Calculated properties

Task: estimate the r²SCAN+rVV10 with HSE06 band edges result for BiOI/GaS bilayer (remark: this method failed a lab check: barrier for holes).
Answer: valence band offset E_v(GaS) − E_v(BiOI) -0.0339 eV

Q: What does r²SCAN+rVV10 with HSE06 band edges give for Mo0.75W0.25S2/MoSi2N4 bilayer (remark: this method failed a lab check: barrier for holes)?
A: The valence band offset E_v(MoSi2N4) − E_v(Mo0.75W0.25S2) is 0.179 eV.